Relaxed structures from a DFT study of the reaction H2O(g) → OH* + H* (dissociative adsorption; OH goes to the Ga atom and H to the P atom) at two bonded surface atoms (bare Ga and bare P) on clean GaP(110)

They can include metastable forms, forms that only their symmetry keeps from distorting, and reference structures, such as a clean host or a free molecule. Many lattices were held, and may come from another functional. Learned potentials proposed many of the starting structures, and made any amorphous part.

A slab (30 Ga, 14 H, 1 O and 30 P atoms), relaxed in r2SCAN+rVV10 with the first 24 atoms held:
75
Lattice="11.5332 0 0 0 10.8736 0 0 0 25" pbc="T T F"
H 1.922 3.625 6
H 5.767 3.625 6
H 9.611 3.625 6
H 1.922 9.062 6
H 5.767 9.062 6
H 9.611 9.062 6
H 0 0.534 6.114
H 3.844 0.534 6.114
H 7.689 0.534 6.114
H 0 5.97 6.114
H 3.844 5.97 6.114
H 7.689 5.97 6.114
P 0 1.359 7.282
P 3.844 1.359 7.282
P 7.689 1.359 7.282
Ga 1.922 2.718 7.282
Ga 5.767 2.718 7.282
Ga 9.611 2.718 7.282
P 0 6.796 7.282
P 3.844 6.796 7.282
P 7.689 6.796 7.282
Ga 1.922 8.155 7.282
Ga 5.767 8.155 7.282
Ga 9.611 8.155 7.282
P 1.922 4.01 9.22
P 5.767 4.009 9.216
P 9.612 4.012 9.219
Ga 0.002 5.372 9.18
Ga 3.846 5.37 9.178
Ga 7.687 5.369 9.173
P 1.921 9.45 9.217
P 5.766 9.454 9.215
P 9.613 9.45 9.217
Ga 0 10.811 9.18
Ga 3.842 10.811 9.182
Ga 7.691 10.811 9.18
P 3.841 1.273 11.131
P 7.689 1.273 11.127
P 11.531 1.27 11.132
Ga 1.921 2.642 11.118
Ga 5.764 2.638 11.111
Ga 9.611 2.641 11.115
P 0.005 6.714 11.127
P 3.844 6.718 11.12
P 7.691 6.724 11.109
Ga 1.925 8.088 11.116
Ga 5.764 8.088 11.11
Ga 9.618 8.082 11.113
P 1.925 4.021 13.046
P 5.764 4.017 13.009
P 9.608 4.018 13.045
P 1.934 9.467 13.046
P 5.766 9.475 13.036
Ga -0.001 5.374 13.104
Ga 3.85 5.382 13.097
Ga 7.676 5.374 13.061
P 9.604 9.443 13.051
Ga 0.001 10.809 13.118
Ga 7.694 10.83 13.12
Ga 3.854 10.853 13.144
Ga 5.728 7.732 14.548
Ga 1.948 2.277 14.579
Ga 9.623 2.261 14.568
Ga 1.906 7.717 14.56
Ga 9.617 7.694 14.573
Ga 5.799 2.44 14.727
P 7.651 6.575 15.125
P 0.018 1.138 15.163
P 7.699 1.14 15.153
P 3.879 1.176 15.177
P 3.828 6.577 15.157
P 11.531 6.556 15.173
H 6.506 4.634 16.067
O 5.985 3.832 16.313
H 6.433 3.449 17.079

A slab (30 Ga, 14 H, 1 O and 30 P atoms), relaxed in r2SCAN+rVV10 with the first 24 atoms held:
75
Lattice="11.5332 0 0 0 10.8736 0 0 0 25" pbc="T T F"
H 1.922 3.625 6
H 5.767 3.625 6
H 9.611 3.625 6
H 1.922 9.062 6
H 5.767 9.062 6
H 9.611 9.062 6
H 0 0.534 6.114
H 3.844 0.534 6.114
H 7.689 0.534 6.114
H 0 5.97 6.114
H 3.844 5.97 6.114
H 7.689 5.97 6.114
P 0 1.359 7.282
P 3.844 1.359 7.282
P 7.689 1.359 7.282
Ga 1.922 2.718 7.282
Ga 5.767 2.718 7.282
Ga 9.611 2.718 7.282
P 0 6.796 7.282
P 3.844 6.796 7.282
P 7.689 6.796 7.282
Ga 1.922 8.155 7.282
Ga 5.767 8.155 7.282
Ga 9.611 8.155 7.282
P 1.922 4.017 9.215
P 5.767 4.009 9.221
P 9.611 4.011 9.22
Ga 3.849 5.373 9.182
Ga 7.687 5.371 9.177
Ga 11.53 5.373 9.177
P 1.921 9.447 9.22
P 5.768 9.448 9.219
P 9.611 9.452 9.215
Ga -0.001 10.809 9.18
Ga 3.844 10.804 9.167
Ga 7.689 10.811 9.179
P 3.849 1.294 11.094
P 7.689 1.278 11.12
P 11.529 1.277 11.128
Ga 1.915 2.645 11.106
Ga 9.607 2.648 11.122
Ga 5.781 2.658 11.134
P 3.845 6.706 11.136
P 7.695 6.715 11.119
P 11.526 6.716 11.12
Ga 1.922 8.073 11.115
Ga 5.769 8.076 11.114
Ga 9.61 8.091 11.115
P 1.918 4.049 13.02
P 1.919 9.458 13.043
P 5.785 9.461 13.041
P 9.595 9.467 13.042
Ga 3.856 10.785 13.004
P 5.776 3.986 13.057
P 9.601 4.009 13.061
Ga 3.885 5.377 13.131
Ga 7.667 5.375 13.092
Ga 11.51 5.39 13.099
Ga 11.527 10.815 13.107
Ga 7.685 10.869 13.127
Ga 9.579 2.256 14.599
Ga 1.774 2.35 14.559
Ga 1.918 7.701 14.56
Ga 5.752 7.709 14.563
Ga 9.601 7.717 14.561
P 3.872 1.382 14.868
Ga 5.946 2.659 15.013
P 7.678 6.574 15.149
P 7.693 1.107 15.188
P 11.509 1.112 15.192
P 3.836 6.578 15.18
P 11.523 6.574 15.156
H 3.706 0.493 15.956
O 5.686 3.658 16.502
H 6.212 4.467 16.496

A slab (30 Ga, 14 H, 1 O and 30 P atoms), relaxed in r2SCAN+rVV10 with the first 24 atoms held:
75
Lattice="11.5332 0 0 0 10.8736 0 0 0 25" pbc="T T F"
H 1.922 3.625 6
H 5.767 3.625 6
H 9.611 3.625 6
H 1.922 9.062 6
H 5.767 9.062 6
H 9.611 9.062 6
H 0 0.534 6.114
H 3.844 0.534 6.114
H 7.689 0.534 6.114
H 0 5.97 6.114
H 3.844 5.97 6.114
H 7.689 5.97 6.114
P 0 1.359 7.282
P 3.844 1.359 7.282
P 7.689 1.359 7.282
Ga 1.922 2.718 7.282
Ga 5.767 2.718 7.282
Ga 9.611 2.718 7.282
P 0 6.796 7.282
P 3.844 6.796 7.282
P 7.689 6.796 7.282
Ga 1.922 8.155 7.282
Ga 5.767 8.155 7.282
Ga 9.611 8.155 7.282
P 1.921 4.011 9.221
P 5.766 4.009 9.211
P 9.612 4.011 9.221
Ga 0 5.373 9.18
Ga 3.846 5.37 9.174
Ga 7.687 5.37 9.174
P 1.92 9.45 9.217
P 5.766 9.455 9.214
P 9.612 9.45 9.217
Ga -0.001 10.81 9.178
Ga 3.841 10.811 9.181
Ga 7.691 10.811 9.18
P 0 1.264 11.132
P 3.842 1.269 11.131
P 7.691 1.269 11.129
Ga 1.921 2.637 11.116
Ga 5.767 2.631 11.099
Ga 9.612 2.638 11.116
P 0 6.719 11.128
P 3.844 6.725 11.11
P 7.689 6.726 11.111
Ga 1.922 8.089 11.118
Ga 5.767 8.096 11.114
Ga 9.612 8.089 11.119
P 1.923 4.018 13.041
P 5.766 4.006 12.987
P 9.609 4.019 13.042
P 5.766 9.48 13.045
Ga -0.001 5.374 13.099
Ga 3.857 5.368 13.059
Ga 7.675 5.369 13.061
P 1.939 9.455 13.058
P 9.595 9.456 13.057
Ga 0.001 10.804 13.12
Ga 7.684 10.858 13.147
Ga 3.849 10.858 13.152
Ga 5.768 7.724 14.539
Ga 1.925 2.27 14.574
Ga 9.605 2.268 14.573
Ga 1.907 7.7 14.571
Ga 9.628 7.701 14.571
Ga 5.766 2.471 14.754
P 3.856 6.563 15.127
P 7.679 6.564 15.129
P -0.001 1.135 15.161
P 3.858 1.181 15.184
P 7.673 1.178 15.182
P 0 6.546 15.176
H 4.999 4.538 16.171
H 6.538 4.534 16.173
O 5.767 3.934 16.272

A slab (30 Ga, 14 H, 1 O and 30 P atoms), relaxed in r2SCAN+rVV10 with the first 24 atoms held:
75
Lattice="11.5332 0 0 0 10.8736 0 0 0 25" pbc="T T F"
H 1.922 3.625 6
H 5.767 3.625 6
H 9.611 3.625 6
H 1.922 9.062 6
H 5.767 9.062 6
H 9.611 9.062 6
H 0 0.534 6.114
H 3.844 0.534 6.114
H 7.689 0.534 6.114
H 0 5.97 6.114
H 3.844 5.97 6.114
H 7.689 5.97 6.114
P 0 1.359 7.282
P 3.844 1.359 7.282
P 7.689 1.359 7.282
Ga 1.922 2.718 7.282
Ga 5.767 2.718 7.282
Ga 9.611 2.718 7.282
P 0 6.796 7.282
P 3.844 6.796 7.282
P 7.689 6.796 7.282
Ga 1.922 8.155 7.282
Ga 5.767 8.155 7.282
Ga 9.611 8.155 7.282
P 1.92 4.01 9.219
P 5.765 4.009 9.216
P 9.61 4.012 9.219
Ga 0 5.372 9.179
Ga 3.843 5.37 9.177
Ga 7.686 5.369 9.173
P 9.611 9.45 9.217
P 1.92 9.451 9.217
P 5.766 9.453 9.215
Ga 3.842 10.811 9.181
Ga 7.69 10.81 9.18
Ga 11.531 10.81 9.178
P 3.841 1.272 11.131
P 7.688 1.272 11.127
P 11.529 1.269 11.129
Ga 1.92 2.64 11.116
Ga 5.763 2.638 11.111
Ga 9.61 2.64 11.115
P 0.003 6.713 11.126
P 3.842 6.717 11.119
P 7.688 6.723 11.109
Ga 1.923 8.087 11.116
Ga 5.761 8.088 11.111
Ga 9.614 8.08 11.112
P 1.924 4.019 13.043
P 5.762 4.016 13.011
P 9.606 4.019 13.044
P 9.601 9.441 13.048
P 1.932 9.468 13.045
P 5.762 9.475 13.034
Ga 3.848 5.381 13.095
Ga 7.673 5.372 13.062
Ga 11.531 5.374 13.103
Ga 7.691 10.827 13.119
Ga 11.53 10.806 13.114
Ga 3.851 10.856 13.146
Ga 5.725 7.729 14.54
Ga 1.944 2.274 14.576
Ga 9.621 2.26 14.562
Ga 1.904 7.718 14.557
Ga 9.615 7.693 14.571
Ga 5.798 2.44 14.73
P 7.649 6.576 15.124
P 0.014 1.135 15.158
P 7.698 1.138 15.15
P 3.876 1.177 15.181
P 3.826 6.576 15.154
P 11.53 6.556 15.171
H 6.509 4.627 16.076
O 6.007 3.815 16.329
H 6.489 3.426 17.072
